First-principles data

With DFT (PBEsol), we obtain for hexagonal TaNi6Si4 (P-6m2, No. 187) a C33 of 334.9 GPa, a C44 of 108.2 GPa, a Voigt-Reuss-Hill Poisson ratio ν_VRH of 0.328, a polycrystalline longitudinal elastic wave velocity v_l of 6.308 km s⁻¹, an aggregate shear-wave velocity V_S of 3.192 km s⁻¹ and a θ_D from elastic constants of 469.8 K. Calculations on AgVGe (P4/nmm) (on the lattice of MgVGe) with r²SCAN+D3(BJ)-ATM yield an average DOS within approximately ±0.2 eV of the Fermi level of 0.913 states/eV per atom. With r²SCAN0, we obtain for Al2PAs (P-4m2) (-3% biaxial strain in the (110) plane) a theoretical band gap of 2.8 eV. With HSE12s, we obtain for AlB2-type ScZn2 (remark: without LO-TO splitting) an ω_max(Γ) of 213 cm^-1.